r2SCAN+SOC predicts that Sb substituting for Ge in SrLaAuGe [F-43m] (1 in 8) has a density of states N(E) averaged over approximately E_F ± 0.4 eV of 0.416 states/eV per atom.
DFT-r2SCAN predicts that the point defect Au_{Sb} in famatinite Cu3SbS4 [I-42m] (1 out of 4) has a density of states N(E) averaged over approximately E_F ± 0.4 eV of 0.383 states/eV per atom.
optB88-vdW predicts that AlBa2 [P-62m] has a density of states N(E) averaged over approximately E_F ± 0.4 eV of 1.134 states/eV per atom, an elastic modulus C11 of 23.05 GPa, an elastic modulus C12 of 24.63 GPa, an elastic modulus C13 of 15.04 GPa, an elastic modulus C33 of 30.91 GPa and an elastic modulus C44 of 13.36 GPa.
DFT-r2SCAN predicts that Zn4Mg6Ba [P-6m2] has a density of states N(E) averaged over approximately E_F ± 0.4 eV of 0.385 states/eV per atom.
DFT-r2SCAN gives Zn2La13 [P-1] a density of states N(E) averaged over approximately E_F ± 0.4 eV of 1.329 states/eV per atom.
DFT-HSE06 predicts that Zr6Hf3N [Cmc2_1] has a density of states N(E) averaged over approximately E_F ± 0.4 eV of 0.528 states/eV per atom.
r2SCAN+rVV10 gives a neutral La vacancy in LaNiAl4Ge2 [R-3m] (32-atom cell) a density of states N(E) averaged over approximately E_F ± 0.4 eV of 0.325 states/eV per atom.
r2SCAN-L predicts that the point defect Vac_{Ni}^{0} in Co2NiS4 [Fd-3m] (28-atom supercell) has a density of states N(E) averaged over approximately E_F ± 0.4 eV of 0.622 states/eV per atom.
DFT-HSE06 predicts that the point defect Hf_{Y} in NiIrY2 [Fm-3m] (1 out of 16) has a density of states N(E) averaged over approximately E_F ± 0.4 eV of 0.437 states/eV per atom.
r2SCAN+SOC gives AlCuBaSi2 [I-4m2] a density of states N(E) averaged over approximately E_F ± 0.4 eV of 0.219 states/eV per atom.
DFT-PBEsol predicts that the point defect Sn_{Al} (site 1 of 3) in Al4Pt3IrY2 [P-4m2] (1 out of 16) has a density of states N(E) averaged over approximately E_F ± 0.4 eV of 0.529 states/eV per atom.
r2SCAN+rVV10 predicts that the point defect Co_{Pt} in Ni3PtGeSi3 [R3] (1 out of 4) has a density of states N(E) averaged over approximately E_F ± 0.4 eV of 0.352 states/eV per atom.